Simulation summary

Crystal & Space group & System & Method & Result \\
\hline
Ni₂PtCoSi₄ & Pm & (010) biaxial strain, ε = +1% & DFT-PBE & longest distance from Co to its first shell of neighbours 2.836 Å; strain normal to the (010) plane -1.381 % \\
cobalt digermanide & Cmce & (001) biaxial strain, ε = +0.5% & DFT-PBEsol & longest distance from Co to its first shell of neighbours 2.520 Å; strain normal to the (001) plane -0.330 % \\